Calculated properties

PET-MAD-S 1.6 (machine-learned potential) run on tetragonal Sc8Ta (space group I4/mmm, tetragonal) (remark: without LO-TO splitting) finished: highest-frequency Γ mode without LO–TO splitting = 215 cm-1
DFT (PBEsol) run on monoclinic Cl2FRb (space group Cm, monoclinic) (remark: without LO-TO splitting) finished: highest-frequency Γ mode without LO–TO splitting = 368 cm-1